DFT results

monoclinic C2H6Mg [#14]
functional: rVV10
remark: doubtful
direction-averaged hole mass mh (harmonic mean): 2.039 m0

BiSbTe3, sheet
functional: DFT (PBEsol)
direction-averaged hole mass mh (harmonic mean): 0.462 m0